First-principles data

| compound | space group | case | method | remark | work function [eV] | experimental value |
|---|---|---|---|---|---|---|
| AlCu₃Ni₄(100) slab | I4/mmm | t_film = 9.0 Å | DFT (PBEsol) | - | 4.88 | - |
| AlCo₂Si(110) slab | Fm3̄m | t_film = 3.9 Å | DFT (PBEsol) | - | 4.96 | - |
| TiSe | Pnma | (110) surface, 4.5 Å film | r²SCAN+SOC | - | 4.03 | - |
| cobalt metal (Co) | P6/mmm | (0001) surface, t_film = 4.0 Å | optPBE-vdW | - | 5.04 | Co (P63/mmc): work function = 5.2 eV (single crystal, (0001) face, angle-resolved photoemission) |
| Ga₃NiIr₂Ti₃(101̄0) slab | P6̄2m | t_film = 6.1 Å | hybrid DFT (HSE06) | - | 4.44 | - |
| Bi₂ZrHf₃As₂(112̄0) slab | P3m1 | t_film = 3.9 Å | DFT (PBEsol) | - | 4.49 | - |
| AlInBSb₃(010) slab | Imm2 | t_film = 6.2 Å | v2-sregTM | doubtful | 4.76 | - |
| HfZr2MoC4 | R3m | (11-20) surface, 4.8 Å film | hybrid DFT (HSE06) | - | 3.73 | - |
| AgPdSr₂(110) slab | Fm3̄m | t_film = 10.6 Å | DFT (PBEsol) | - | 2.47 | - |
| SrPtAuSn2 | - | (100) film, about 9 Å thick (on the ordered crystal's own axes), with Ge for the outermost Sn | DFT (PBEsol) | - | 4.01 | - |
| NiCu₂AsS₄(100) slab | I4̄2m | t_film = 5.2 Å | DFT (r2SCAN) | - | 5.26 | - |
| CuPtCo(100) slab | I4mm | t_film = 4.0 Å | PBEsol+SOC | - | 4.87 | - |